Calculated properties

formula; symmetry; case; method; remark; result; experiment
LiNa2PSe4; I-4; -; r2SCAN; -; "directionally averaged hole effective mass (harmonic mean) 0.949 m₀; median optical transition energy E_med 6.029 eV"; -
GeSe2Sn; Pm; -0.75% uniaxial deformation along [010]; rev-vdW-DF2; -; "directionally averaged hole effective mass (harmonic mean) 0.271 m₀; strain energy 0.275 meV/atom; σ (uniaxial, tension positive) -0.359 GPa"; -
BaAlInPo4; P4222; -; r2SCAN; -; "directionally averaged hole effective mass (harmonic mean) 0.238 m₀; median optical transition energy E_med 3.958 eV; E − E(I222 ordering) 2.697 meV/atom"; -
KS4ScSn; Imma; -; r2SCAN; doubtful; directionally averaged hole effective mass (harmonic mean) 1.478 m₀; -
BaGe3O4; P-62c; in the unit cell of BaSn3O4; TASK; -; directionally averaged hole effective mass (harmonic mean) 1.175 m₀; -
wurtzite GaAs; P63mc; -; r2SCAN; -; "directionally averaged hole effective mass (harmonic mean) 0.140 m₀; median optical transition energy E_med 4.151 eV"; GaAs (phase not stated): hole mass = 0.082 m_e (smallest effective mass)
platinum dioxide (PtO2); -; two-dimensional crystal; r2SCAN; -; "directionally averaged hole effective mass (harmonic mean) 2.797 m₀; average in-plane Young's modulus of the sheet 141.9 N/m"; -
Cu4SSb4Se3Te4; Pm; biaxial ε∥ = -2%, (001) plane; r²SCAN+D3(BJ); -; "directionally averaged hole effective mass (harmonic mean) 0.393 m₀; strain energy 7.232 meV/atom; half-trace of the in-plane stress tensor (compression negative) -2.281 GPa"; -
CaO6Y2Zr; R3; +4.5% shear deformation between [0001] and [11-20]; HSE06; doubtful; directionally averaged hole effective mass (harmonic mean) 2.688 m₀; -
hafnium trisulfide (HfS3); P21/m; -; rev-vdW-DF2; -; directionally averaged hole effective mass (harmonic mean) 0.663 m₀; -
Cd2SSe3Sn; Cm; +1.2% uniaxial deformation along [001]; PBEsol; -; "directionally averaged hole effective mass (harmonic mean) 0.291 m₀; strain energy 0.407 meV/atom; σ (uniaxial, tension positive) 0.456 GPa"; -
wurtzite CdSe; P63mc; -2.4% uniaxial strain along [1-100]; optB88-vdW; -; "directionally averaged hole effective mass (harmonic mean) 0.138 m₀; strain energy 1.910 meV/atom; σ (uniaxial, tension positive) -0.811 GPa"; unstrained CdSe (P63mc): hole mass = 0.6 m_e
chalcopyrite-type CuN2P; -; under uniaxial strain of -2.4% in the [001] direction, other dimensions fixed; r2SCAN; -; "directionally averaged hole effective mass (harmonic mean) 2.075 m₀; median optical transition energy E_med 8.612 eV; strain energy 6.693 meV/atom; σ (uniaxial, tension positive) -8.844 GPa"; -
Ag2AlF6Na; Fm-3m; under an applied pressure of 4.5 GPa; PBEsol; -; directionally averaged hole effective mass (harmonic mean) 3.113 m₀; -
Ag2BeF4; I-42m; -; SCAN; doubtful; directionally averaged hole effective mass (harmonic mean) 2.166 m₀; -
monoclinic BiO3Sr; -; biaxial ε∥ = +1.5%, (010) plane; PBEsol; doubtful; directionally averaged hole effective mass (harmonic mean) 0.977 m₀; -
NbO11PbTaV2; R3m; biaxial ε∥ = -2%, (0001) plane; r2SCAN; doubtful; directionally averaged hole effective mass (harmonic mean) 1.932 m₀; -
C8H12O4; P-1; at 2 GPa; TASK; doubtful; directionally averaged hole effective mass (harmonic mean) 2.243 m₀; -
BrISn; Pnma; -; rVV10; -; directionally averaged hole effective mass (harmonic mean) 0.552 m₀; -
beta-cristobalite silica; I-42d; biaxial ε∥ = -1.2%, (100) plane; GLLB-SC; -; directionally averaged hole effective mass (harmonic mean) 3.132 m₀; -
AgCrP2S6; P2/c; -2.4% uniaxial strain along [001]; rev-vdW-DF2; not the ground state; "directionally averaged hole effective mass (harmonic mean) 1.829 m₀; largest local spin magnetic moment μ_spin 2.783 Bohr magnetons; strain energy 3.638 meV/atom; σ (uniaxial, tension positive) -2.352 GPa"; -
C2H2N4O12; P21/c; +2.4% biaxial strain in the (010) plane, other dimensions held; r2SCAN; doubtful; directionally averaged hole effective mass (harmonic mean) 4.854 m₀; -
Mg2SSe; P-4m2; -3% uniaxial deformation along [100]; PBEsol; doubtful; directionally averaged hole effective mass (harmonic mean) 0.565 m₀; -
GaKSe2; I-42d; -; vdW-DF3-opt1; -; directionally averaged hole effective mass (harmonic mean) 0.497 m₀; -
C6BrCl2N3O6; C2; at 1.5 GPa; rVV10; doubtful; directionally averaged hole effective mass (harmonic mean) 2.253 m₀; -
S3Se2Zn5; Cm; -; r2SCAN; -; directionally averaged hole effective mass (harmonic mean) 0.381 m₀; -
C4H6; C2/m; -; LDA; doubtful; directionally averaged hole effective mass (harmonic mean) 1.026 m₀; -
Pb4CdS3Se2; I4/mmm; -2.4% uniaxial strain along [001]; PBEsol; doubtful: the gap is so narrow that the bands may be inverted; directionally averaged hole effective mass (harmonic mean) 0.183 m₀; -
FI3Sn; Pnma; under an applied pressure of 4.5 GPa; r²SCAN+SOC; -; directionally averaged hole effective mass (harmonic mean) 0.469 m₀; -
Cu2MnHfS4; Fmm2; -; HISS; doubtful; directionally averaged hole effective mass (harmonic mean) 1.477 m₀; -
BaLiBiTe3; P21/m; -; PBEsol; -; directionally averaged hole effective mass (harmonic mean) 0.640 m₀; -
HgSe; P3221; +0.8% uniaxial strain along [1-100]; HSE06; doubtful: two programs disagree under PBEsol; directionally averaged hole effective mass (harmonic mean) 4.502 m₀; unstrained HgSe (zinc blende, F-43m): hole mass = 0.78 m_e (single value)